{"compound": "(2×1)-reconstructed Si₀.₅Ge₀.₅(100) surface with each dimer atom terminated by one fluorine atom", "system": "etch step (*Si)SiF3 → *SiF + SiF2(g) (SiF2 leaving; once the site has reacted with 2 F2), at the Si that starts bonded to F at 1.56, F at 1.58, F at 1.59 and Si at 2.34 Å, whose 1.59 Å bond breaks, whose 2.34 Å bond breaks, 1.22 nm² cell", "method": "r²SCAN+rVV10", "remark": "may include the relief of strain in an etched pit; one random arrangement of the alloy", "length of the new silicon–fluorine bond in the reaction product [Å]": 1.60}
{"compound": "aqueous conversion of [Ru(C4H4O6)(H2O)4]⁺ (octahedral, doublet, ligand bound by 1 alcohol O and 1 carboxyl O, protonated at alcohol O and carboxyl O) to [Ru(C4H5O6)(OH)(H2O)4]⁺ (octahedral, doublet, ligand bound by 1 carboxyl O, protonated at alcohol O ×2 and carboxyl O)", "system": "balanced by liquid water; ligand, in any protonation state: L-tartrate", "method": "ωB97M-V/SMD//B3LYP-D4 with no outer waters", "remark": "not checked against measurements", "standard Gibbs free energy change at 25 °C [kJ/mol]": 17.0}